Simulation summary

## Hf3Ge (hafnium germanide) (No. 86)
r2SCAN, from the Fermi surface results
direction-averaged plasma frequency: 1.76 eV

## beryllium perrhenate (No. 164)
vdW-DF3-opt2 results
D_calc: 5.51 g/cm^3
energy relative to competing phases: 33 meV/atom